Computed values

compound; symmetry; theory; remark; result
bcc W(111) with an Au(111) overlayer; -; r²SCAN+rVV10; -; "work of interfacial separation 3.59 J/m^2; minimum distance across the interface d_min 2.71 Å; contact potential Vc 0.984 eV"
NiAs/InAs(001) Schottky contact; -; r²SCAN with HSE06 band edges; "this method failed a lab check: a barrier's change between two contacts on one III–V crystal; this method failed a lab check: a barrier's change between two nitrides or other such compounds on Si or Ge"; "n-type Schottky barrier height -0.397 eV; p-type Schottky barrier height 0.647 eV"
GaSb/AlAs0.5625Sb0.4375 on AlAs0.55Sb0.45(001); -; HSE06 + spin-orbit coupling; -; "conduction band lineup (AlAs0.5625Sb0.4375 measured from GaSb) -0.0882 eV; valence band lineup (GaSb measured from AlAs0.5625Sb0.4375) 0.985 eV; theoretical bandgap of GaSb 0.650 eV; theoretical bandgap of AlAs0.5625Sb0.4375 1.55 eV"
CdSnP2(110) deposited on UO3(110); -; r²SCAN+rVV10 with HSE06 band edges; -; "valence band lineup (CdSnP2 measured from UO3) 1.76 eV; conduction band lineup (CdSnP2 measured from UO3) 0.624 eV"
Y2SiO5(20-1) with an InGaSb2(100) [zincblende (110)] overlayer; -; r²SCAN+rVV10; -; "work of interfacial separation 0.604 J/m^2; minimum distance across the interface d_min 1.87 Å; potential step due to the interface dipole 0.958 eV"
Be3Rh2Co2Si; P-4m2, no. 115; r2SCAN; -; cell volume per atom 10.0 Å^3/atom
MoC(11-20) contact on hexagonal BN(0001); -; r²SCAN+rVV10 with HSE06 band edges; this method failed a lab check: a barrier's change between two metals on one substrate; "n-type Schottky barrier height 2.70 eV; p-type Schottky barrier height 2.81 eV"
Fm-3m KBr(100) on P4/nmm BaHI(001), fit 2; -; r²SCAN+rVV10 with HSE06 band edges; -; "valence band lineup (KBr measured from BaHI) -0.563 eV; conduction band lineup (KBr measured from BaHI) 1.46 eV"